Compound, Case, Functional, Remark, Transition level above valence band of orthorhombic Hf0.5Zr0.5O2 (-1/-2) [eV]
O interstitial near the o-Hf0.5Zr0.5O2(100)/a-SiO2 interface, "1.2 Å into the amorphous SiO2 from interface 1, bonded to 1 O + 1 Si at charge +2, bonded to 1 Hf + 1 Si at charge -2", HISS, one site in one model; a metastable level in HSE06; not converged with the cell's size; the same calculation in HSE06 missed its lab check, 2.60